DFT results

Crystal	Space group	System	Theory	Length of the most stretched Ge–Se bond at 0% tensile strain [Å]	Length of the most stretched Ge–Se bond at 1% tensile strain [Å]	Length of the most stretched Ge–Se bond at 2.5% tensile strain [Å]	Length of the most stretched Ge–Se bond at 5% tensile strain [Å]	Length of the most stretched Ge–Se bond at 7.5% tensile strain [Å]	Length of the most stretched Ge–Se bond at 10% tensile strain [Å]
Ge	Fd-3m	ordered alloy with Se substituting for 1 of 16 Ge atoms, neutral Ge15Se cell of symmetry F-43m, in tension along [111], other stresses relaxed	r²SCAN	2.615	2.635	2.674	2.752	2.850	2.966